Crystal & System & Theory & Remark & Result \\
\hline
H-covered Si(100)-(2×1) at 1 ML (one H per dimer atom) & reaction Si-H* + Si2Cl6 → Si-Si(SiCl3)Cl2* + HCl (ligand exchange on a hydrogen-ended surface; SiCl3 = trichlorosilyl), 1.18 nm² surface cell & ωB97M-V//r²SCAN+rVV10 & not checked against measurements & activation barrier relative to the adsorbed state 2.10 eV; apparent barrier referenced to separated reactants 1.46 eV; reverse barrier height with respect to the products in their adsorbed state 1.25 eV; overall kinetic barrier for reaction and desorption (largest cumulative climb between any state and a later one) 2.10 eV \\
hydroxylated α-cristobalite SiO₂(101) (4.9 OH/nm², single silanols) & etch step (*O)2SiF2 + CH2F2(g) → (*O)SiF3 + *OCH2F (CH2F2 breaking the Si-O back bond; once the site has reacted with 1 HF), 1.63 nm² surface cell & r²SCAN+rVV10 & this method missed its lab check on barriers & activation barrier relative to the adsorbed reactants 2.28 eV; ΔE‡ measured from the separated reactants 1.93 eV; energy barrier for the reverse reaction 2.08 eV; overall activation barrier ΔE‡ (largest uphill difference between any state and a subsequent one) 2.28 eV \\